Simulation summary

compound  symmetry  theory  result  observed
AlMgLiS<sub>3</sub>  Cc  r2SCAN  density 2.05 g/cm³; energy above competing phases 22 meV/atom; cohesive energy 4.14 eV/atom  -
GaAsO<sub>3</sub>  P-1  r2SCAN+rVV10  density 4.25 g/cm³; energy above competing phases 78 meV/atom; cohesive energy 4.57 eV/atom  -
CuDyO<sub>2</sub>  R-3m  HSE06  density 6.97 g/cm³; energy above competing phases -11 meV/atom  -
MoSeS  P-3m1  r2SCAN+rVV10  density 5.92 g/cm³; energy above competing phases 10 meV/atom; cohesive energy 4.77 eV/atom  -
SbTe5  P2/m  r2SCAN+rVV10  density 6.64 g/cm³; energy above competing phases 67 meV/atom; cohesive energy 2.54 eV/atom; states at Fermi level 0.46 per eV per atom  -
IrBiS  P2<sub>1</sub>3  r2SCAN  density 12.15 g/cm³; energy above competing phases -29 meV/atom; cohesive energy 4.44 eV/atom  density = 12.41 g/cm³ (pyrite type, 298 K, ordered, X-ray density)
ScCsO<sub>2</sub>  P4/nmm  r2SCAN+rVV10  density 4.62 g/cm³; energy above competing phases 3 meV/atom; cohesive energy 5.63 eV/atom  -
Hf4ReZn3  Pmmm  PBEsol  density 13.13 g/cm³; states at Fermi level 0.56 per eV per atom  -
Ag4PbMg13In2Te20  I-4  r2SCAN+rVV10  density 4.63 g/cm³; cohesive energy 3.10 eV/atom  -
Nb<sub>2</sub>TaK<sub>3</sub>O<sub>9</sub>  Cmm2  r2SCAN  density 5.40 g/cm³; energy above competing phases 3 meV/atom; cohesive energy 6.09 eV/atom  -
LiMg4PdF12  P21212  PBEsol  density 3.57 g/cm³; energy above competing phases 30 meV/atom  -
Ir3CuAl4  Im-3m  r2SCAN  density 11.64 g/cm³; energy above competing phases 54 meV/atom; cohesive energy 5.78 eV/atom; states at Fermi level 0.37 per eV per atom  -
Sr3BiO  Pm-3m  r2SCAN+rVV10  density 6.00 g/cm³; energy above competing phases 132 meV/atom; cohesive energy 3.94 eV/atom; states at Fermi level 0.51 per eV per atom  -
ordered In<sub>1.5</sub>Ga<sub>0.5</sub>Se<sub>0.5</sub>S<sub>2.5</sub>  P3m1  r2SCAN  density 4.59 g/cm³; energy above competing phases 41 meV/atom; cohesive energy 3.46 eV/atom  -
AlZn<sub>8</sub>Mg<sub>7</sub>OF<sub>31</sub>  Cm  r2SCAN+rVV10  density 4.17 g/cm³; energy above competing phases 19 meV/atom; cohesive energy 4.47 eV/atom  -
ordered K<sub>0.5</sub>Na<sub>0.5</sub>Nd<sub>2</sub>Co<sub>2</sub>Si<sub>2</sub>  P4mm  r2SCAN+rVV10  density 4.95 g/cm³; energy above competing phases 33 meV/atom; states at Fermi level 0.29 per eV per atom  -